At the r2SCAN meta-GGA level, Li4TeO5 [P-1, no. 2] (remark: without LO-TO splitting) shows a highest optical phonon frequency at Γ of 744 cm⁻¹. According to r2SCAN meta-GGA, lithium hexafluorotantalate [R-3, no. 148] (remark: without LO-TO splitting) has a highest optical phonon frequency at Γ of 703 cm⁻¹. At the r2SCAN meta-GGA level, YbKP3O9 [P-6c2, no. 188] (remark: without LO-TO splitting) shows a highest optical phonon frequency at Γ of 1296 cm⁻¹. At the r2SCAN meta-GGA level, silver zinc indium sulfide (AgZn2InS4) [I-42m, no. 121] (remark: without LO-TO splitting) shows a highest optical phonon frequency at Γ of 334 cm⁻¹. According to r2SCAN meta-GGA, strontium silver gallium fluoride (SrAg2GaF8) [P2/m, no. 10] (remark: has imaginary modes; without LO-TO splitting) has a highest optical phonon frequency at Γ of 528 cm⁻¹. According to r2SCAN meta-GGA, In2SiF6 [Fm-3m] (remark: has imaginary modes; without LO-TO splitting) has a highest optical phonon frequency at Γ of 710 cm⁻¹. According to r2SCAN meta-GGA, silver titanium fluoride (Ag6TiF12) [R-3, no. 148] (remark: without LO-TO splitting) has a highest optical phonon frequency at Γ of 589 cm⁻¹. According to r2SCAN meta-GGA, strontium lanthanum niobium nitride (Sr2LaNbN4) [Pmn21, no. 31] (remark: without LO-TO splitting) has a highest optical phonon frequency at Γ of 766 cm⁻¹. According to r²SCAN+rVV10, C5H7CdCl2N3O3 [P-1, no. 2] (remark: without LO-TO splitting) has a highest optical phonon frequency at Γ of 3708 cm⁻¹. According to r²SCAN+U, AgWP2O8 [C2/m, no. 12] (remark: without LO-TO splitting) has a highest optical phonon frequency at Γ of 1264 cm⁻¹. At the r²SCAN+rVV10 level, Ba6As3O [Cmc21, no. 36] (remark: without LO-TO splitting) shows a highest optical phonon frequency at Γ of 309 cm⁻¹. At the r2SCAN meta-GGA level, Ca5N2S2 [C2/m, no. 12] (remark: without LO-TO splitting) shows a highest optical phonon frequency at Γ of 424 cm⁻¹. At the r2SCAN meta-GGA level, MoSBr [F-43m] (remark: without LO-TO splitting) shows a highest optical phonon frequency at Γ of 466 cm⁻¹. According to r²SCAN+rVV10, Ba(OH)I·4H2O [P-1, no. 2] (remark: without LO-TO splitting) has a highest optical phonon frequency at Γ of 3697 cm⁻¹. At the r²SCAN+U level, Cu2CoO3 [Pmmn] (remark: without LO-TO splitting) shows a highest optical phonon frequency at Γ of 568 cm⁻¹. At the r²SCAN+rVV10 level, MnGeOSe [P4/nmm, no. 129] (remark: has imaginary modes; without LO-TO splitting) shows a highest optical phonon frequency at Γ of 833 cm⁻¹. At the r2SCAN meta-GGA level, potassium vanadium sulfide (KV5S8) [Cm, no. 8] (remark: without LO-TO splitting) shows a highest optical phonon frequency at Γ of 406 cm⁻¹. At the r²SCAN+rVV10 level, cubic antiperovskite Sr3AsN (remark: has imaginary modes; without LO-TO splitting) shows a highest optical phonon frequency at Γ of 281 cm⁻¹. At the r²SCAN+rVV10 level, La2Se2S [Cmc21] (remark: without LO-TO splitting) shows a highest optical phonon frequency at Γ of 288 cm⁻¹. According to r²SCAN+U, MnNiNd2O6 double perovskite (remark: without LO-TO splitting) has a highest optical phonon frequency at Γ of 650 cm⁻¹. At the r2SCAN meta-GGA level, Na2KP3O9 [P-1, no. 2] (remark: without LO-TO splitting) shows a highest optical phonon frequency at Γ of 1310 cm⁻¹. At the r2SCAN meta-GGA level, sodium yttrium ruthenium hydride (NaYRuH6) [F-43m, no. 216] (remark: without LO-TO splitting) shows a highest optical phonon frequency at Γ of 1892 cm⁻¹. According to r²SCAN+U, NH5FeP3O10 [C2/c, no. 15] (remark: has imaginary modes; without LO-TO splitting) has a highest optical phonon frequency at Γ of 3514 cm⁻¹. At the r2SCAN meta-GGA level, bismuth trioxide [Pbcn, no. 60] (remark: without LO-TO splitting) shows a highest optical phonon frequency at Γ of 584 cm⁻¹.